Simulation summary

r2SCAN ΔSCF on r2SCAN+rVV10 geometries gives a surface Zn atom (bonded to 4 O; 1.2 Å below the adsorbate-free surface's top heavy atom; one of 3 alike) beside the adsorbed product of the step O-H* + GaMe3 → O-GaMe2* + CH4 on (0001) face of wurtzite-structure ZnO after hydroxylation, carrying 5.6 OH bridges per nm² (coverage 0.92 per nm²) (remark: its lab check passed, but had no case like this; the slab has an unscreened polarization field; the product may have lower forms) a Zn 2p3/2 final-state shift vs. the substrate line of 0.23 eV.